Hf2O in P-3m1 | DFT (r2SCAN) | theoretical band gap: 0.0 eV